Computed values

Sc₅Se₄S (R-3m), spin-orbit: if heavy; isotropic Eliashberg theory in r2SCAN; isotropic Eliashberg T_c (r2SCAN, SOC-corrected where applicable) 1.2 K
ZrGe (zirconium monogermanide) (Cmcm), spin-orbit: if heavy; isotropic Eliashberg theory in r2SCAN; isotropic Eliashberg T_c (r2SCAN, SOC-corrected where applicable) 0.0 K